monoclinic Ga₂O₃, S–vacancy defect pair (S_O–V_O), 3-fold Ga-coordinated O site (mean distance 1.91 Å) and 4-fold Ga-coordinated O site (mean distance 2.01 Å), total magnetic moment 1 μB for q = +3 and 0 μB for q = +2 by r²SCAN (remark: one charge is never the lowest (negative U); the same atoms are lower as another defect; the pair isn't bound at some charges; one charge would lose its carrier to a band; the host also self-traps holes; such barriers missed their lab check, and real ones can be far lower) → classical capture barrier from the configuration-coordinate curves (hole capture at charge +2) 0.41 eV
wurtzite AlN, Zn–H defect pair (Zn_Al–Hᵢ), N↑ − N↓ equivalent to 0 μB at q = 0 and 1 μB at q = -1, higher-lying local minimum at q = 0 by HISS (remark: one charge is never the lowest (negative U); one vibration describes it poorly; the carrier changes its orbital on the way; from an extrapolated curve; such barriers missed their lab check, and real ones can be far lower) → classical capture barrier from the configuration-coordinate curves (electron capture at charge 0) 0.85 eV, Marcus capture barrier (electron capture at charge 0) 0.93 eV
wurtzite GaN (space group P63mc), F on N's site next to Mn on Ga's site, net spin 4 μB at charge 0 and 5 μB at charge -1 by DD-r²SCAN (remark: one charge is never the lowest (negative U); may be a broken-symmetry spin state; it has rearranged away from the named sites; such barriers missed their lab check, and real ones can be far lower) → classical capture barrier from the configuration-coordinate curves (electron capture at charge 0) 0.09 eV
zinc-blende GaP (space group F4̄3m, no. 216), native Ga interstitial (Gaᵢ), N↑ − N↓ equivalent to 0 μB at q = +3 and 1 μB at q = +2 by HSE (remark: such barriers missed their lab check, and real ones can be far lower) → classical capture barrier from the configuration-coordinate curves (hole capture at charge +2) 0.03 eV, Marcus capture barrier (hole capture at charge +2) 0.03 eV
rhombohedral LaAlO3 (space group R-3c), vacancy of Al, net spin 3 μB at charge +2 and 2 μB at charge +1 by HISS (remark: the same atoms are lower as another defect; the spin is unsure; from an extrapolated curve; such barriers missed their lab check, and real ones can be far lower) → classical capture barrier from the configuration-coordinate curves (electron capture at charge +2) 1.89 eV
α-quartz SiO₂ (space group P3₂21, no. 154), N–Li defect pair (N_O–Liᵢ), N↑ − N↓ equivalent to 1 μB at q = -1 and 0 μB at q = -2, higher-lying local minimum at q = -1 by HISS (remark: one charge is never the lowest (negative U); the pair isn't bound at some charges; one vibration describes it poorly; such barriers missed their lab check, and real ones can be far lower) → classical capture barrier from the configuration-coordinate curves (electron capture at charge -1) 1.51 eV, Marcus capture barrier (electron capture at charge -1) 0.15 eV
zinc-blende GaAs (space group F4̄3m, no. 216), Be–vacancy defect pair (Be_Ga–V_Ga), N↑ − N↓ equivalent to 0 μB at q = 0 and 1 μB at q = -1, higher-lying local minimum at q = -1 by HISS (remark: the same atoms are lower as another defect; the spin is unsure; may be a broken-symmetry spin state; from an extrapolated curve; such barriers missed their lab check, and real ones can be far lower) → classical capture barrier from the configuration-coordinate curves (hole capture at charge -1) 0.08 eV
4H-SiC (space group P6₃mc, no. 186), C–F defect pair (C_Si–F_C), at the h site of Si and the k site of C, spin moment 1 μB in charge state 0 and 0 μB in charge state -1 by HISS (remark: such barriers missed their lab check, and real ones can be far lower) → classical capture barrier from the configuration-coordinate curves (electron capture at charge 0) 0.02 eV, Marcus capture barrier (electron capture at charge 0) 0.04 eV
ordered Hf₀.₅Zr₀.₅O₂ (space group Pc, no. 7), S at the O position (S_O), O site, 2 Hf + 2 Zr neighbours at a mean 2.19 Å, net moment 0 μB at charge +4 and 1 μB at charge +3, metastable form at charge +3 by HSE (remark: it has rearranged away from the named sites; one charge is never the lowest (negative U); the carrier changes its orbital on the way; one vibration describes it poorly; the host also self-traps holes; such barriers missed their lab check, and real ones can be far lower) → classical capture barrier from the configuration-coordinate curves (hole capture at charge +3) 0.00 eV, Marcus capture barrier (hole capture at charge +3) 0.02 eV
bixbyite In₂O₃, Re at the In position (Re_In), In site surrounded by 6 O atoms averaging 2.19 Å away, m_tot(q = +4) = 0 μB, m_tot(q = +3) = 1 μB by HISS (remark: the host also self-traps holes; such barriers missed their lab check, and real ones can be far lower) → classical capture barrier from the configuration-coordinate curves (hole capture at charge +3) 0.00 eV, Marcus capture barrier (hole capture at charge +3) 0.00 eV
rutile (TiO₂), F at the O position (F_O), N↑ − N↓ equivalent to 0 μB at q = +1 and 1 μB at q = 0 by DD-r²SCAN (remark: depends on the cell's size; the host also self-traps holes; such barriers missed their lab check, and real ones can be far lower) → classical capture barrier from the configuration-coordinate curves (hole capture at charge 0) 1.54 eV
tetragonal SrTiO₃ (space group I4/mcm, no. 140), Au at the Ti position (Au_Ti), N↑ − N↓ equivalent to 1 μB at q = -2 and 0 μB at q = -3 by HISS (remark: one charge is never the lowest (negative U); one vibration describes it poorly; depends on the cell's size; may include a distortion of the host itself; such barriers missed their lab check, and real ones can be far lower) → classical capture barrier from the configuration-coordinate curves (electron capture at charge -2) 0.36 eV, Marcus capture barrier (electron capture at charge -2) 0.06 eV, classical capture barrier from the configuration-coordinate curves (hole capture at charge -3) 0.62 eV, Marcus capture barrier (hole capture at charge -3) 0.14 eV
α-Al₂O₃ (space group R3̄c, no. 167), interstitial Cu atom (Cuᵢ), N↑ − N↓ equivalent to 1 μB at q = 0 and 0 μB at q = -1, higher-lying local minimum at q = 0 by HSE (remark: one charge is never the lowest (negative U); one vibration describes it poorly; such barriers missed their lab check, and real ones can be far lower) → classical capture barrier from the configuration-coordinate curves (electron capture at charge 0) 0.04 eV, Marcus capture barrier (electron capture at charge 0) 0.04 eV, Marcus capture barrier (hole capture at charge -1) 2.44 eV
MgO (space group Fm-3m), Au on Mg's site, net spin 1 μB at charge 0 and 0 μB at charge -1 by HISS (remark: from an extrapolated curve; such barriers missed their lab check, and real ones can be far lower) → classical capture barrier from the configuration-coordinate curves (hole capture at charge -1) 1.31 eV
polar orthorhombic HfO₂ (space group Pca2₁, no. 29), native O interstitial (Oᵢ), N↑ − N↓ equivalent to 1 μB at q = +1 and 0 μB at q = 0 by DD-r²SCAN (remark: one charge is never the lowest (negative U); the carrier changes its orbital on the way; from an extrapolated curve; such barriers missed their lab check, and real ones can be far lower) → classical capture barrier from the configuration-coordinate curves (hole capture at charge 0) 0.00 eV
C-type Y₂O₃, Ti at the Y position (Ti_Y), Y site surrounded by 6 O atoms averaging 2.28 Å away, m_tot(q = 0) = 1 μB, m_tot(q = -1) = 2 μB by r²SCAN (remark: from an extrapolated curve; such barriers missed their lab check, and real ones can be far lower) → classical capture barrier from the configuration-coordinate curves (electron capture at charge 0) 0.17 eV, Marcus capture barrier (electron capture at charge 0) 0.18 eV